Computed values

1. YZrGa in #129: r²SCAN net moment 0.0 μB/atom
2. CeCu₆O₈Br in #225: r²SCAN net moment 0.1 μB/atom
3. Na₃TcBr₇ in #8: r2SCAN+rVV10 net moment 0.0 μB/atom
4. CoRh6Pt2 in C2/m: r²SCAN net moment 0.5 μB/atom
5. RbSrNpBr₆ in #163: r2SCAN+U net moment 0.4 μB/atom
6. Pu₅Si₃ in #140: r²SCAN net moment 3.6 μB/atom
7. BaCu3Pd4O12 in Im-3: r2SCAN+U net moment 0.1 μB/atom
8. SrLa(AsO₄)₂ in #82: r²SCAN net moment 0.1 μB/atom
9. Zr2TiSe4 in C2/m: r²SCAN net moment 0.0 μB/atom
10. CsLiNpBr₆ in #163: r2SCAN+rVV10 net moment 0.0 μB/atom
11. Fr₂VTeSe₂ in #12: r2SCAN+rVV10 net moment 0.0 μB/atom
12. FeCo₃ in #71: r²SCAN net moment 2.1 μB/atom